formula & space group & functional & E$_f$ [eV per atom] \\
\hline
triclinic CsYIn$_2$I$_2$Br$_4$ & #1 & GGA-PBEsol & -1.40 \\
monoclinic ordered Ca$_2$Ta$_{0.5}$Nb$_{0.5}$As$_3$ & #5 & GGA-PBEsol & -0.71 \\